Zr6FeAl2 (P-62m), (10-10) surface, no spin by PBEsol → surface energy γ 1.83 J/m²
(221)-oriented cubic Ga2Ta3N surface (P4132, No. 213) by r2SCAN → surface energy γ 1.97 J/m²
Ta2Te (P4/nmm), (001) surface by r²SCAN+D4 → surface energy γ 0.20 J/m²
(110)-oriented tetragonal In2CdGeN4 surface (I-42m, No. 121) by r²SCAN+rVV10 → surface energy γ 1.80 J/m²
(213)-oriented tetragonal Tl3Er5 surface (I4/mcm, No. 140) by r²SCAN+rVV10 → surface energy γ 1.31 J/m²
(001)-oriented tetragonal Ga5AuTe8 surface (P-42m, No. 111) by r²SCAN+rVV10 (remark: may be polar) → surface energy γ 0.35 J/m²
Zr15GeO32 (P1), (1-31) surface by r2SCAN → surface energy γ 1.31 J/m²
(103)-oriented tetragonal Al2Au2La surface (P4/nmm, No. 129) by r2SCAN → surface energy γ 1.19 J/m²
SrLa17Sc6O36 (P1), (101) surface by r2SCAN → surface energy γ 1.03 J/m²
Lu3Ni8Al (P63/mmc), (10-11) surface, no spin by r2SCAN → surface energy γ 1.97 J/m²
(111)-oriented tetragonal Ir17TcMg36 surface (P4/mmm, No. 123) by r2SCAN → surface energy γ 1.66 J/m²
(11-21)-oriented hexagonal Al3Ta2Hf2 surface (P6/mmm, No. 191) by r2SCAN → surface energy γ 2.24 J/m²
(110)-oriented tetragonal B16As8P7N surface (I-4, No. 82) by r2SCAN → surface energy γ 1.82 J/m²
(021)-oriented orthorhombic Bi5Sr3 surface (Fdd2, No. 43) by r2SCAN → surface energy γ 0.39 J/m²
(100)-oriented orthorhombic Mg2PN3 surface (Cmc21, No. 36) by r²SCAN+rVV10 → surface energy γ 1.68 J/m²
TiNiZn2 (Fm-3m), (211) surface, no spin by r2SCAN → surface energy γ 1.63 J/m²